Crystal, Symmetry, Functional, Result
CaMg₂MnS₄, #139, DFT-r2SCAN, Ca-projected mean phonon frequency 218 cm-1; Mg-projected mean phonon frequency 190 cm-1; Mn-projected mean phonon frequency 128 cm-1; S-projected mean phonon frequency 219 cm-1
CrSbSe3, Pnma, r2SCAN+rVV10, Cr-projected mean phonon frequency 222 cm-1; Sb-projected mean phonon frequency 104 cm-1; Se-projected mean phonon frequency 148 cm-1
Ba₇Nb(BO₃)₆, #148, DFT-r2SCAN, Ba-projected mean phonon frequency 98 cm-1; Nb-projected mean phonon frequency 232 cm-1; B-projected mean phonon frequency 877 cm-1; O-projected mean phonon frequency 439 cm-1
Li8SiO6, P63cm, DFT-r2SCAN, Li-projected mean phonon frequency 453 cm-1; Si-projected mean phonon frequency 588 cm-1; O-projected mean phonon frequency 448 cm-1
Ba₂LaRuO₆, #12, DFT-r2SCAN, Ba-projected mean phonon frequency 88 cm-1; La-projected mean phonon frequency 151 cm-1; Ru-projected mean phonon frequency 263 cm-1; O-projected mean phonon frequency 352 cm-1
InHf₃F₁₅, #167, DFT-r2SCAN, In-projected mean phonon frequency 192 cm-1; Hf-projected mean phonon frequency 179 cm-1; F-projected mean phonon frequency 322 cm-1
hexagonal promethium sesquioxide, -, DFT-r2SCAN, Pm-projected mean phonon frequency 146 cm-1; O-projected mean phonon frequency 379 cm-1
strontium nitride hydride, #166, DFT-r2SCAN, Sr-projected mean phonon frequency 130 cm-1; N-projected mean phonon frequency 329 cm-1; H-projected mean phonon frequency 612 cm-1
antifluorite Rb2O, Fm-3m, r2SCAN+rVV10, Rb-projected mean phonon frequency 90 cm-1; O-projected mean phonon frequency 208 cm-1
NaPO3, P-1, DFT-r2SCAN, Na-projected mean phonon frequency 194 cm-1; P-projected mean phonon frequency 635 cm-1; O-projected mean phonon frequency 519 cm-1
Gd₃InO₆, #148, DFT-r2SCAN, Gd-projected mean phonon frequency 144 cm-1; In-projected mean phonon frequency 176 cm-1; O-projected mean phonon frequency 388 cm-1
arsenopyrite-type iridium dinitride, -, DFT-r2SCAN, Ir-projected mean phonon frequency 218 cm-1; N-projected mean phonon frequency 685 cm-1